Computed values

## 4H-SiC, Be replacing Si complexed with Ga replacing Si, lowest-energy configuration for each charge state
HSE06 results
remark: the pair may not be bound; not checked against measurements
algebraically smallest eigenvalue of Pij, the elastic dipole tensor, in the -2 charge state with EF at the valence-band edge (positive if the crystal expands): -1.5 eV
P2 (principal elastic dipole components ordered P1 ≤ P2 ≤ P3, positive = expansive), q = -2, EF = E_VBM: 5.9 eV
P_max(q = -2, EF = E_VBM), largest eigenvalue of the elastic dipole tensor (positive = expansion): 13.7 eV

## HfB2 in P6/mmm, Ag migration by the interstitial mechanism
HSE06 on r2SCAN geometries results
remark: not checked against measurements; a lower path may be missing; a hybrid on so coarse a k-mesh is unreliable in a metal
Em in the (001) plane: 4.24 eV

## hexagonal ZrB2 (zirconium boride) in P6/mmm, hexagonal, dissolved K, Δμi ≤ 0 and vacancy E_f ≥ 0 as the only bounds on the rich limits, no limits from other compounds
r2SCAN results
remark: this method missed its lab check; may not be converged with the cell's size; this route is in doubt
Q (V_Zr mechanism, equilibrium, Zr-rich, from the most stable site): 10.54 eV
equilibrium activation energy Q for diffusion via Zr vacancies in the B-rich limit, measured from its lowest-energy site: 7.34 eV

## a-Ga2O3, O atom (bonded to 3 Ga; 2.63 Å from the defect) at an O vacancy holding one H (charge +1; as H on metal; the missing O was bonded to 3 Ga; nearest metals Ga at 1.6 Å, Ga at 2.8 Å, Ga at 3.0 Å, Ga at 3.1 Å and Ga at 3.3 Å)
LAK on r2SCAN geometries results
remark: such values missed their lab check; a learned potential made the glass
nuclear quadrupole coupling constant C_Q of ¹⁷O: 5.06 MHz

## V_Al near the interface of coherently strained Al0.25Ga0.75N on GaN(0001), distance 1.6 Å into the Al0.25Ga0.75N from interface 1, Ga-face GaN(0001) against Al0.25Ga0.75N, site coordinated by 4 N
HISS results
remark: one site in one model; a metastable level in HSE06; the defect moves or rebonds away from this site; a broken-symmetry spin state; the same calculation in HSE06 missed its lab check
trap energy ET − EV for the +2/+1 transition, with respect to the GaN valence band: 0.36 eV

## hexagonal Re in P6_3/mmc, hexagonal, free-standing 0.64 nm diameter [2-1-10] nanowire, 6 atoms/cell
PBEsol on rescaled r2SCAN geometries results
Fermi-level DOS per atom: 1.39 states/(eV atom)

## bare RuAl(110), C atom (bonded to 3 H and C) of intact adsorbed Pt(MeCp)Me3, coverage 1.00 per nm²
r2SCAN ΔSCF on r2SCAN+rVV10 geometries results
remark: not checked against measurements; partly dissociated, with a bond stretched by over 18%; at best metastable, as a reacted form is lower
core-level C 1s binding-energy shift (relative to C bonded to 3 H and C in gaseous Pt(MeCp)Me3, after adding the adsorbate-free surface's work function): -1.61 eV
initial-state part of the C 1s shift (relative to C bonded to 3 H and C in gaseous Pt(MeCp)Me3, after adding the adsorbate-free surface's work function): 0.52 eV
final-state (screening) part of the C 1s shift (relative to C bonded to 3 H and C in gaseous Pt(MeCp)Me3, after adding the adsorbate-free surface's work function): -2.13 eV

## a 6-atom Pd cluster on Al(111), lowest flat-lying form
r2SCAN+rVV10 results
min. d(Pd–Pd), intracluster: 2.80 Å
shortest distance to a surface Al atom: 2.41 Å
net Hirshfeld spin moment of the cluster: 0.0 Bohr magnetons
cluster–substrate binding energy excluding the relaxation of the detached cluster (positive = bound): 19.69 eV

## Ni2Al3 grown by thermal ALD on Al-terminated Ni2Al3(10-11) with the pulse sequence Ni(iPr-amd)2 → AlI3 → H2, doses: 10 Pa for 2 s then 100 Pa for 10 s then 100 Pa for 10 s, with 5 s purges, iPr-amd: N,N'-diisopropylacetamidinate
a mean-field microkinetic model on r2SCAN+rVV10//rev-vdW-DF2 (worse than guessing on published processes) results
remark: this model missed its lab check; the precursor already loosens a ligand as it lands; the model has no sink for the precursor's carbon, so any that stays limits growth; saturation is unsure, as dense layers rebuild the surface; no growth of Ni2Al3, with solid AlN favoured; that may be false, as this functional puts deposition too far uphill
net Al gain per ALD cycle at a substrate temperature of 200 °C: 0.00 atoms/nm²
net Ni gain per ALD cycle at a substrate temperature of 200 °C: 0.00 atoms/nm²
net Al gain per ALD cycle at a substrate temperature of 300 °C: 0.00 atoms/nm²
net Ni gain per ALD cycle at a substrate temperature of 300 °C: 0.00 atoms/nm²

## the reaction AlH(CH3)2Cl* → Al(CH3)2Cl* + H* on Al-terminated NiAl(100)
r2SCAN+rVV10//rev-vdW-DF2 results
remark: the same calculation in rev-vdW-DF2 missed its lab check; a bond is so stretched that an adsorbate may be little more than its pieces
forward activation barrier from the adsorbed reactant: 0.70 eV

## alpha-Al2O3 in R-3c, rhombohedral, Ca replacing Al complexed with Ge replacing Al, charge +2, spin 1, about C1 symmetry, nucleus: O with 4 Al at 1.87 to 2.19 Å and 1 O at 2.14 Å, with the most spin
r2SCAN on HSE06 geometries results
remark: in a test radical the isotropic part was over 25% off the all-electron value
isotropic ¹⁷O HFCC: -39.2 MHz
uniaxial hyperfine constant b of the oxygen-17 nucleus (A∥ = a + 2b): -39.2 MHz

## amorphous SiO_x (x = 1.75) in a supercell of composition Si40O70, reaction Si-O + HBr → Si-Br + H-O of one molecule with one Si-O bond, a single typical 1.63 Å bond between the attacked Si (bound to 4 O) and the leaving O (bound to 2 Si, bond angle 137°)
r2SCAN+rVV10 results
remark: the glass is a bond-switching model; rough, as the saddle's unstable mode wasn't resolved
ZPE correction to the barrier measured from the separated reactants (free gas and empty glass): 0.10 eV

## β-Si3N4(0001) surface with 6.0 NH2/nm² and 6.0 NH/nm², reaction N-H* + HfBr4 → N-HfBr3* + HBr (first ligand exchange), slab model with a 1.50 nm² lateral cell
RPBE//r2SCAN+rVV10 results
remark: r2SCAN+rVV10 missed its lab check on barriers; a lower path may exist
reaction barrier, largest energy increase from a minimum to a saddle: 0.97 eV

## alpha-cristobalite SiO2 (101) surface carrying 4.9 × 10¹⁴ single silanols/cm², band of the Si-O stretch of OH bonded to Si (mixed with the bend of OH bonded to Si; motion of the slab's own bonds; 6 modes per cell) at the reacting site before the step Ru(chd)(CO)3 → Ru(chd)(CO)2* + CO (chd = 1,3-cyclohexadiene), computational cell 1.6 nm² in area
PBEsol results
remark: such values missed their lab check in r2SCAN+rVV10
intensity-weighted band center in the harmonic approximation: 905 cm-1

## wet-etch step in which HCl in water breaks the Al-N bond of the AlN cluster model AlF2(H2O)-NHAl(OH)2(H2O), 3 additional explicit water molecules, 1 M preassociated etchant, incoming ligand binds to the metal first
PBE0-D3(BJ)/SMD//B3LYP-D4 results
remark: this method missed its lab check; the change with temperature is unreliable; the metal has fewer neighbors than in many solids, so may react far more easily than its film; the metal may hold too few waters; ωB97M-V's barriers on metals are below measured ones; forms with a further bridge, which can be much lower, were left out
log10 of the per-bond transition state theory rate in s⁻¹ at 80 °C with 1 M preformed etchant complex: 3.5

## monoclinic HfO2(001) slab supported on non-crystalline SiO2, added Al atom (bonded to 5 O at 1.77 to 2.00 Å; 1.0 Å into the monoclinic HfO2 from the interface) at an O vacancy with 2 Al in place of 2 Hf beside it (charge +2; 1.2 Å into the monoclinic HfO2 from the interface) in a stack
HSE06 ΔSCF results
remark: atoms' shifts narrowly missed their lab check; one small model of the interface; atoms move off their sites
core-level Al 2p binding energy (from the valence band maximum of monoclinic HfO2, calibrated to one measured line): 72.90 eV

## hexagonal La2O3, Hf replacing La complexed with Sr replacing La, charge +1, spin 1/2, about C1 symmetry, nucleus: Hf with 5 O at 2.01 to 2.12 Å, part of the defect, 3.1 Å from the atom with the most spin
DD-PBE0 on HSE06 geometries results
remark: a lower, rearranged state exists; the isotropic part lacks core polarization
isotropic hyperfine coupling constant of ¹⁷⁷Hf: -11.8 MHz
axial part (A∥ − A_iso)/2 of the ¹⁷⁷Hf hyperfine tensor: -0.41 MHz

## C_i near the Al2O3/4H-SiC(0001) interface, 3.1 Å inside the a-Al2O3 layer from interface 1, the (0001) Si face of 4H-SiC, (1 Al, 2 O) bonding in the +2 charge state, 4 Al in the -4 charge state
HSE06 results
remark: one site in one model; the defect moves or rebonds away from this site; its depth differs with its charge
spin-only total magnetic moment of the supercell, charge state -4: 0.00 Bohr magnetons
nearest-neighbour distance of the C atom (C–Al), q = -4: 1.855 Å
q_IAO(C), charge state -4: -1.33 e

## *Al(CH3)2Cl decomposition to *Al(CH3)Cl + *CH3 over the Al-terminated (110) facet of Al3Ta already covered by 15.1 F adatoms per nm², slab area 1.4 × 10⁻¹⁴ cm² per cell
harmonic transition-state theory on r2SCAN+rVV10//rev-vdW-DF2 results
remark: the same calculation in rev-vdW-DF2 missed its lab check on clean surfaces' barriers; the surface itself rearranges; the layer rearranges into a lower form than its reference; the layer has a lower arrangement that the search missed; the saddle has no imaginary mode on a rigid slab; counts from the reactant's rearranged layer; the search may have missed a lower arrangement of the layer; may include a further rebuilding of the surface; may be too fast, as any rise to the separated fragments isn't counted
base-10 logarithm of the forward reaction rate constant in s⁻¹ at 200 °C: -8.8
base-10 logarithm of the forward reaction rate constant in s⁻¹ at 300 °C: -5.3
base-10 logarithm of the forward reaction rate constant in s⁻¹ at 400 °C: -2.8

## orthorhombic antipolar Hf0.25Zr0.75O2 (space group No. 61, Pbca) containing lanthanum on 6.25% of its cation sites and charge-balancing oxygen vacancies on 1.56% of its O sites, zero stress, one Zr23Hf7La2O63 special quasirandom structure (SQS)
r2SCAN+rVV10 results
average effective coordination number of La: 6.6
mean interatomic distance from La to its bonded neighbors: 2.391 Å
average effective coordination number of Zr: 6.7
mean interatomic distance from Zr to its bonded neighbors: 2.149 Å
average effective coordination number of Hf: 6.7
mean interatomic distance from Hf to its bonded neighbors: 2.131 Å

## free-standing (100) slab of antipolar orthorhombic (Pbca) HfO2 with 6 cation layers, 3 adsorbed H2O per face per 26 Å² surface unit cell, indices based on a 10.0 × 5.2 × 5.0 Å unit cell
r2SCAN+rVV10 results
remark: this method missed its lab check; the bare film is only metastable
mean H2O uptake energy per molecule, relative to the adsorbate-free film (negative if downhill): -1.570 eV

## clean (110)-oriented AlSb surface, reaction CCl4(g) → CCl3* + Cl* (dissociative adsorption; CCl3 goes to the Sb atom and Cl to the Al atom) at two bonded surface atoms (bare Al and bare Sb), slab model with a 1.61 nm² lateral cell
RPBE//r2SCAN+rVV10 results
remark: not checked against measurements
precursor-state adsorption energy before reaction (negative = bound): 0.29 eV
overall reaction energy, from the separated reactants to the product: -1.47 eV

## In-Ga-Zn oxide (amorphous, 3:1:2 metal atomic ratio), Zn atom (bonded to 3 O; to 4 O without the defect; 1.80 Å from the defect) at an O vacancy (charge 0; the missing O was bonded to 1 In and 2 Zn; nearest metals Zn at 1.7 Å, Zn at 1.8 Å, In at 1.8 Å, In at 3.2 Å and Ga at 3.5 Å)
HSE06 on r2SCAN geometries results
remark: such values missed their lab check; a learned potential made the glass
C_Q (e²qQ/h) of ⁶⁷Zn: -10.6 MHz

## cubic RuTi intermetallic in Pm-3m, cubic, Ga diffusion by exchange with a vacancy, Ti-site substitutional–vacancy pair, vacancy also on the Ti site
r2SCAN results
remark: this method missed its lab check; an upper bound
diffusion activation energy at constant vacancy concentration: 2.82 eV